According to r2SCAN+rVV10, the reaction O-H* + Si2Cl6 → O-Si(SiCl3)Cl2* + HCl (first ligand exchange; SiCl3 = trichlorosilyl) on Ge(100)-(2×1) with OH-Ge-Ge-H dimers, all oriented the same way along the row (1.28 nm² cell) (remark: not checked against measurements) has an adsorption energy before reaction (negative if bound) of -0.79 eV, a reaction energy (from the separated reactants to the separated products) of -0.65 eV, a reaction energy (from the separated reactants to the adsorbed products, before desorption) of -1.00 eV and a desorption energy of the gaseous product of 0.35 eV. At the RPBE//r2SCAN+rVV10 level, the reaction La-O-H* + TiCl4 → La-O-TiCl3* + HCl (next cycle's ligand exchange; following O-H* + LaCp3 → O-La(C5H5)2* + CpH and then O-La(C5H5)2* + H2O → O-La(C5H5)(OH)* + CpH and then O-La(C5H5)(OH)* + H2O → O-La(OH)2* + CpH; the grafted La is bonded to two O and two OH of the surface) on α-cristobalite SiO2(101) with 4.9 single silanols per nm² (1.63 nm² cell) (remark: not checked against measurements; the starting surface has a lower form) shows an adsorption energy before reaction (negative if bound) of -0.76 eV, a reaction energy (from the separated reactants to the separated products) of -0.55 eV, a reaction energy (from the separated reactants to the separated products, at the best site found) of -0.19 eV, a reaction energy (from the separated reactants to the adsorbed products, before desorption) of -0.46 eV and a desorption energy of the gaseous product of -0.09 eV.